We ran r2SCAN+rVV10 on the reaction In-O + HBr → In-Br + H-O of one molecule with one In-O bond in amorphous phase of In2O3 (representative In–O bond of 2.19 Å, attacked In 6-coordinated by O, leaving O bonded to 4 In at 97°, 98° and 99° to the bond, pristine glass before the molecule arrives) (remark: a learned potential made the glass) and found that its Bader charge on the attacked In atom is 1.93 e and its net Bader charge on the departing O is -1.27 e.
We ran r2SCAN+rVV10 on the reaction In-O + HF → In-F + H-O of one molecule with one In-O bond in amorphous phase of InGaZnO4 (at one 2.2 Å bond picked for a low transition state, with the attacked In bonded to 5 O, and the leaving O to 2 Zn and 2 In at angles of 103°, 104° and 105° to the bond, before the molecule comes) (remark: a learned potential made the glass) and found that its Bader charge on the attacked In atom is 1.90 e and its net Bader charge on the departing O is -1.26 e.